Computed values

Compound  Symmetry  Theory  Result  lab value
Pt4HgTe3  Cm, monoclinic  DFT (r2SCAN)  ρ 12.29 g/cm3; cohesive energy 4.00 eV per atom; density of states at the Fermi level 0.401 per eV per atom  -
Fe2Mg7O9  C2/m, monoclinic  r2SCAN+U  ρ 4.13 g/cm3; energy relative to the most stable decomposition products 10 meV atom⁻¹  -
Ba2ZnTeO6  R-3m  r2SCAN+rVV10  ρ 6.72 g/cm3; cohesive energy 4.86 eV per atom  -
ScGaO3  P63cm  DFT (r2SCAN)  ρ 4.96 g/cm3; energy relative to the most stable decomposition products 0 meV atom⁻¹; cohesive energy 6.02 eV per atom  -
Hf5Ba11S23  P-1, triclinic  r2SCAN+rVV10  ρ 4.86 g/cm3; energy relative to the most stable decomposition products 28 meV atom⁻¹; cohesive energy 5.44 eV per atom  -
BiY2RbTe2  P-3m1, trigonal  r2SCAN+rVV10  ρ 5.77 g/cm3; cohesive energy 4.33 eV per atom  -
Nb5B2HSe  I4/mcm, tetragonal  DFT (r2SCAN)  ρ 8.13 g/cm3; cohesive energy 6.10 eV per atom; density of states at the Fermi level 0.432 per eV per atom  -
CrVTi4C6  P2/m, monoclinic  DFT (r2SCAN)  ρ 5.24 g/cm3; energy relative to the most stable decomposition products 24 meV atom⁻¹; cohesive energy 6.77 eV per atom; density of states at the Fermi level 0.14 per eV per atom  -
Al5Ag7La  Imm2, orthorhombic  DFT (r2SCAN)  ρ 7.32 g/cm3; energy relative to the most stable decomposition products 0 meV atom⁻¹; cohesive energy 3.45 eV per atom; density of states at the Fermi level 0.34 per eV per atom  -
CrSc22GdTe12S24  Pmm2, orthorhombic  r2SCAN+rVV10  ρ 3.90 g/cm3; energy relative to the most stable decomposition products 43 meV atom⁻¹; cohesive energy 5.29 eV per atom  -
Ac3LiGeTe3  I4132, cubic  r2SCAN+rVV10  ρ 6.72 g/cm3; energy relative to the most stable decomposition products 33 meV atom⁻¹; cohesive energy 4.61 eV per atom  -
Fe8B2Sb  P422  DFT (r2SCAN)  ρ 7.50 g/cm3; energy relative to the most stable decomposition products 174 meV atom⁻¹; cohesive energy 4.71 eV per atom; density of states at the Fermi level 0.52 per eV per atom  -
SnMgI4  P21/m, monoclinic  DFT (r2SCAN)  ρ 4.51 g/cm3; energy relative to the most stable decomposition products 8 meV atom⁻¹; cohesive energy 2.54 eV per atom  -
VMn2Ir3Au2  Pmma  DFT (r2SCAN)  ρ 15.76 g/cm3; energy relative to the most stable decomposition products 54 meV atom⁻¹; cohesive energy 5.31 eV per atom; density of states at the Fermi level 0.40 per eV per atom  -
FeLa2NaO6  P21/c, monoclinic  r2SCAN+rVV10  ρ 6.13 g/cm3; energy relative to the most stable decomposition products -67 meV atom⁻¹; cohesive energy 5.90 eV per atom  -
HgIn14Se14  R3  r2SCAN+rVV10  ρ 5.50 g/cm3; energy relative to the most stable decomposition products 47 meV atom⁻¹; cohesive energy 3.19 eV per atom  -
GaFe6  R-3m, rhombohedral  DFT (r2SCAN)  ρ 8.06 g/cm3; energy relative to the most stable decomposition products 5 meV atom⁻¹; cohesive energy 4.48 eV per atom; density of states at the Fermi level 0.44 per eV per atom  -
PdTa4Te4  Pbam  rev-vdW-DF2  ρ 9.39 g/cm3; energy relative to the most stable decomposition products 119 meV atom⁻¹; density of states at the Fermi level 0.73 per eV per atom  -
ZnAgLu2  Fm-3m, cubic  DFT (r2SCAN)  ρ 10.10 g/cm3; energy relative to the most stable decomposition products 11 meV atom⁻¹; cohesive energy 3.59 eV per atom; density of states at the Fermi level 0.58 per eV per atom  -
CrTi5N6  C2/m  DFT (r2SCAN)  ρ 5.53 g/cm3; energy relative to the most stable decomposition products 26 meV atom⁻¹; cohesive energy 6.37 eV per atom; density of states at the Fermi level 0.32 per eV per atom  -
CdLiNaGeO4  Pc, monoclinic  DFT (r2SCAN)  ρ 4.47 g/cm3; energy relative to the most stable decomposition products 11 meV atom⁻¹; cohesive energy 4.22 eV per atom  -
Fe3Ba7KGeS16  Pm, monoclinic  r2SCAN+rVV10  ρ 4.03 g/cm3; energy relative to the most stable decomposition products 56 meV atom⁻¹; cohesive energy 4.56 eV per atom; density of states at the Fermi level 0.09 per eV per atom  -
Al7LiO2N6  Pbam, orthorhombic  DFT (r2SCAN)  ρ 3.14 g/cm3; energy relative to the most stable decomposition products 9 meV atom⁻¹; cohesive energy 5.78 eV per atom  -
Co4Sc5Li3  P4/mmm, tetragonal  DFT (r2SCAN)  ρ 3.75 g/cm3; energy relative to the most stable decomposition products 2 meV atom⁻¹; cohesive energy 3.84 eV per atom; density of states at the Fermi level 0.39 per eV per atom  -
PdTe3  R-3m, rhombohedral  DFT (r2SCAN)  ρ 7.71 g/cm3; energy relative to the most stable decomposition products 70 meV atom⁻¹; cohesive energy 2.91 eV per atom; density of states at the Fermi level 0.57 per eV per atom  -
SnSe2 (tin diselenide)  R-3m, rhombohedral  r2SCAN+rVV10  ρ 5.70 g/cm3; energy relative to the most stable decomposition products 6 meV atom⁻¹; cohesive energy 3.37 eV per atom  SnSe2 (P-3m1): cohesive energy 3.03 eV per atom (heats of formation); SnSe2 (trigonal, P-3m1): density 6.01 g/cm³
α-zinc silicate  -  DFT (r2SCAN)  ρ 4.26 g/cm3; energy relative to the most stable decomposition products -33 meV atom⁻¹; cohesive energy 4.97 eV per atom  density 4 g/cm³ (willemite, specific gravity)
Re2W5C7  Amm2, orthorhombic  DFT (r2SCAN)  ρ 15.89 g/cm3; energy relative to the most stable decomposition products 33 meV atom⁻¹; cohesive energy 7.84 eV per atom; density of states at the Fermi level 0.18 per eV per atom  -
Cs2Sc4S5  P-3m1  r2SCAN+rVV10  ρ 3.78 g/cm3; energy relative to the most stable decomposition products 81 meV atom⁻¹; cohesive energy 4.92 eV per atom; density of states at the Fermi level 0.44 per eV per atom  -
Co4(HPO2Cl)(H2PO2)3Cl4·4H2O  P1, triclinic  r2SCAN+U+rVV10  ρ 2.47 g/cm3; energy relative to the most stable decomposition products 39 meV atom⁻¹  -
Ca2HfTiO6  P21/c  DFT (r2SCAN)  ρ 5.61 g/cm3; energy relative to the most stable decomposition products 12 meV atom⁻¹; cohesive energy 6.76 eV per atom  -
Ni5Sb4O15  P-3  DFT (r2SCAN)  ρ 6.68 g/cm3; energy relative to the most stable decomposition products 55 meV atom⁻¹; cohesive energy 4.55 eV per atom; density of states at the Fermi level 0.05 per eV per atom  -